## baddeleyite (zirconium(IV) oxide), substitutional tellurium on the oxygen site, O site with 4 Zr ligands, mean bond length 2.21 Å, net spin moment 1 μB when the charge is +5 and 0 μB when it is +4, metastable geometry at charge +5
HSE06 hybrid DFT results
remark: it has rearranged away from the named sites; one charge is never the lowest (negative U); an unsure charge correction; such values missed their lab check
energy released on relaxing charge state +5 from the equilibrium geometry of charge state +4 to its own: 0.87 eV
mean number of phonons emitted (Huang–Rhys factor) on relaxing in charge state +5 from the charge +4 geometry: 27
effective phonon energy at charge +5, +5/+4 configuration coordinate: 25 meV
energy released on relaxing charge state +4 from the equilibrium geometry of charge state +5 to its own: 1.07 eV
mean number of phonons emitted (Huang–Rhys factor) on relaxing in charge state +4 from the charge +5 geometry: 34
effective phonon energy at charge +4, +5/+4 configuration coordinate: 26 meV

## monoclinic hafnium(IV) oxide, substitutional manganese on the hafnium site, net spin moment: 4 μB for charge +1, 3 μB for charge 0
DD-r²SCAN results
remark: the spin is unsure; from an extrapolated curve; such values missed their lab check
energy released on relaxing charge state +1 from the equilibrium geometry of charge state 0 to its own: 1.12 eV
mean number of phonons emitted (Huang–Rhys factor) on relaxing in charge state +1 from the charge 0 geometry: 33

## 3C-carborundum [F-43m], substitutional nickel on the silicon site, net spin moment: 1 μB for charge +1, 2 μB for charge 0
HSE06 hybrid DFT results
remark: such values missed their lab check
energy released on relaxing charge state +1 from the equilibrium geometry of charge state 0 to its own: 0.27 eV
mean number of phonons emitted (Huang–Rhys factor) on relaxing in charge state +1 from the charge 0 geometry: 4.3
effective phonon energy at charge +1, +1/0 configuration coordinate: 51 meV
energy released on relaxing charge state 0 from the equilibrium geometry of charge state +1 to its own: 0.29 eV
mean number of phonons emitted (Huang–Rhys factor) on relaxing in charge state 0 from the charge +1 geometry: 4.5
effective phonon energy at charge 0, +1/0 configuration coordinate: 55 meV

## diamond cubic elemental silicon [Fd-3m], carbon-vacancy complex, net spin moment: 0 μB for charge 0, 1 μB for charge -1
HISS results
remark: the spin is unsure; may be a broken-symmetry spin state; such values missed their lab check
energy released on relaxing charge state 0 from the equilibrium geometry of charge state -1 to its own: 0.16 eV
mean number of phonons emitted (Huang–Rhys factor) on relaxing in charge state 0 from the charge -1 geometry: 4.3
effective phonon energy at charge 0, 0/-1 configuration coordinate: 36 meV
energy released on relaxing charge state -1 from the equilibrium geometry of charge state 0 to its own: 0.16 eV
mean number of phonons emitted (Huang–Rhys factor) on relaxing in charge state -1 from the charge 0 geometry: 4.2
effective phonon energy at charge -1, 0/-1 configuration coordinate: 38 meV

## wurtzite GaN [P63mc], Cu on Ga's site, net spin 1 μB at charge -1 and 0 μB at charge -2
r2SCAN meta-GGA results
remark: such values missed their lab check
energy released on relaxing charge state -1 from the equilibrium geometry of charge state -2 to its own: 0.41 eV
mean number of phonons emitted (Huang–Rhys factor) on relaxing in charge state -1 from the charge -2 geometry: 7.7
effective phonon energy at charge -1, -1/-2 configuration coordinate: 44 meV
energy released on relaxing charge state -2 from the equilibrium geometry of charge state -1 to its own: 0.39 eV
mean number of phonons emitted (Huang–Rhys factor) on relaxing in charge state -2 from the charge -1 geometry: 7.4
effective phonon energy at charge -2, -1/-2 configuration coordinate: 41 meV

## InGaZnO$_{4}$ (indium gallium zinc oxide) [P2/m], substitutional osmium on the gallium site, no cation disorder, net spin moment per supercell 1 μB in charge state +2 and 0 μB in charge state +1
r2SCAN meta-GGA results
remark: the spin is unsure; such values missed their lab check
energy released on relaxing charge state +2 from the equilibrium geometry of charge state +1 to its own: 0.81 eV
mean number of phonons emitted (Huang–Rhys factor) on relaxing in charge state +2 from the charge +1 geometry: 20
effective phonon energy at charge +2, +2/+1 configuration coordinate: 33 meV
energy released on relaxing charge state +1 from the equilibrium geometry of charge state +2 to its own: 0.78 eV
mean number of phonons emitted (Huang–Rhys factor) on relaxing in charge state +1 from the charge +2 geometry: 20
effective phonon energy at charge +1, +2/+1 configuration coordinate: 33 meV

## α-quartz SiO2 [P3221], Au on Si's site, net spin 1 μB at charge -2 and 0 μB at charge -3, in a metastable form at charge -2
DD-r²SCAN results
remark: an unsure charge correction; such values missed their lab check
energy released on relaxing charge state -2 from the equilibrium geometry of charge state -3 to its own: 1.53 eV
energy released on relaxing charge state -3 from the equilibrium geometry of charge state -2 to its own: 1.64 eV

## HfSiO$_{4}$ (hafnium(IV) silicate) [I4$_{1}$/amd], missing oxygen atom, net spin moment: 0 μB for charge -2, 1 μB for charge -3
r2SCAN meta-GGA results
remark: the spin is unsure; a lower electronic state was found; such values missed their lab check
energy released on relaxing charge state -2 from the equilibrium geometry of charge state -3 to its own: 0.87 eV
mean number of phonons emitted (Huang–Rhys factor) on relaxing in charge state -2 from the charge -3 geometry: 18
effective phonon energy at charge -2, -2/-3 configuration coordinate: 37 meV
energy released on relaxing charge state -3 from the equilibrium geometry of charge state -2 to its own: 0.76 eV
mean number of phonons emitted (Huang–Rhys factor) on relaxing in charge state -3 from the charge -2 geometry: 16
effective phonon energy at charge -3, -2/-3 configuration coordinate: 36 meV

## β-trisilicon tetranitride [P6$_{3}$/m], substitutional rhenium on the silicon site, net spin moment: 2 μB for charge -5, 1 μB for charge -6
HSE06 hybrid DFT results
remark: an unsure charge correction; such values missed their lab check
energy released on relaxing charge state -5 from the equilibrium geometry of charge state -6 to its own: 0.73 eV
mean number of phonons emitted (Huang–Rhys factor) on relaxing in charge state -5 from the charge -6 geometry: 13
effective phonon energy at charge -5, -5/-6 configuration coordinate: 45 meV
energy released on relaxing charge state -6 from the equilibrium geometry of charge state -5 to its own: 0.79 eV
mean number of phonons emitted (Huang–Rhys factor) on relaxing in charge state -6 from the charge -5 geometry: 14
effective phonon energy at charge -6, -5/-6 configuration coordinate: 46 meV

## wurtzite zinc monoxide [P6$_{3}$mc], oxygen divacancy, net spin moment: 1 μB for charge +3, 0 μB for charge +2
HSE06 hybrid DFT results
remark: one charge is never the lowest (negative U); the pair isn't bound at some charges; such values missed their lab check
energy released on relaxing charge state +3 from the equilibrium geometry of charge state +2 to its own: 0.99 eV
mean number of phonons emitted (Huang–Rhys factor) on relaxing in charge state +3 from the charge +2 geometry: 63
effective phonon energy at charge +3, +3/+2 configuration coordinate: 13 meV
energy released on relaxing charge state +2 from the equilibrium geometry of charge state +3 to its own: 1.07 eV
mean number of phonons emitted (Huang–Rhys factor) on relaxing in charge state +2 from the charge +3 geometry: 49
effective phonon energy at charge +2, +3/+2 configuration coordinate: 19 meV

## cubic Y2O3 [Ia-3], vacancy of O, net spin 0 μB at charge 0 and 1 μB at charge -1
DD-r²SCAN results
remark: such values missed their lab check
energy released on relaxing charge state 0 from the equilibrium geometry of charge state -1 to its own: 0.84 eV
mean number of phonons emitted (Huang–Rhys factor) on relaxing in charge state 0 from the charge -1 geometry: 20
effective phonon energy at charge 0, 0/-1 configuration coordinate: 35 meV
energy released on relaxing charge state -1 from the equilibrium geometry of charge state 0 to its own: 0.78 eV
mean number of phonons emitted (Huang–Rhys factor) on relaxing in charge state -1 from the charge 0 geometry: 18
effective phonon energy at charge -1, 0/-1 configuration coordinate: 33 meV

## C (carbon) [Fd-3m], substitutional ruthenium, net spin moment: 1 μB for charge +1, 0 μB for charge 0
HISS results
remark: such values missed their lab check
energy released on relaxing charge state +1 from the equilibrium geometry of charge state 0 to its own: 0.05 eV
mean number of phonons emitted (Huang–Rhys factor) on relaxing in charge state +1 from the charge 0 geometry: 0.48
effective phonon energy at charge +1, +1/0 configuration coordinate: 101 meV
energy released on relaxing charge state 0 from the equilibrium geometry of charge state +1 to its own: 0.05 eV
mean number of phonons emitted (Huang–Rhys factor) on relaxing in charge state 0 from the charge +1 geometry: 0.51
effective phonon energy at charge 0, +1/0 configuration coordinate: 107 meV